Calculated properties

| crystal | symmetry | case | theory | density of states within about 0.2 eV of the Fermi level [states/eV per atom] | uniaxial stress, positive in tension [GPa] |
|---|---|---|---|---|---|
| Cu₆SnSb | Pmm2, #25 | +3% [001] uniaxial strain, lateral dimensions fixed | PBE+D3 | 0.220 | 4.024 |